bcc Mo Σ13 (510)[001] symmetric tilt grain boundary containing Sc, Γ = 1/0.76 atoms/nm²; PBEsol (remark: only its sign in r2SCAN was checked against measurements); Δ(2γ_int) per solute atom in the Rice-Wang model, solute at its most stable site on either fracture surface (negative = embrittling): -0.77 eV
Li at the Cu Σ3 (111)[1-10] symmetric tilt GB (fcc), Γ = 1/0.66 atoms/nm²; PBEsol (remark: only its sign in r2SCAN was checked against measurements); Δ(2γ_int) per solute atom in the Rice-Wang model, solute at its most stable site on either fracture surface (negative = embrittling): -0.76 eV